First-principles data

| Compound | System | Method | Remark | ²⁷Al isotropic hyperfine coupling constant [MHz] | b(²⁷Al) = (A∥ − A_iso)/2 [MHz] |
|---|---|---|---|---|---|
| alpha-Al2O3 | C incorporated on the Al sublattice, charge 0, spin 1/2, about C3 symmetry, nucleus: Al with 6 O at 1.86 to 1.96 Å, 5.72 Å from the atom with the most spin, mean of 3 alike | HSE06 hybrid DFT | the isotropic part lacks core polarization | 2.08 | 0.21 |
| AlN (aluminum nitride) | defect pair of B incorporated on the Al sublattice and an Al vacancy, charge -2, spin 1/2, about C1 symmetry, nucleus: Al with 4 N at 1.87 to 1.92 Å, 4.29 Å from the atom with the most spin | r2SCAN on HSE06 geometries | the isotropic part lacks core polarization | 16.4 | 2.70 |